Calculated properties

formula & symmetry & case & method & remark & step energy per repeat unit along the edge [meV] & E_step per unit length [meV/Å] \\
\hline
W & Im-3m & step along [-111] on the (211) surface, unreconstructed, one layer high, from the vicinal (523) surface with terraces 11.2 Å wide & PBEsol & the same calculation in r2SCAN+rVV10 missed its lab check; not converged with the slab's thickness or the k-mesh & 177 & 64.7 \\
Ir & Fm-3m & [1-12]-oriented step edge on the (110) face, obtained from the unreconstructed stepped (11 9 -1) surface with single-layer steps and 11.1 Å terraces & PBEsol & the same calculation in r2SCAN+rVV10 missed its lab check; not converged with the slab's thickness or the k-mesh & 246 & 52.4 \\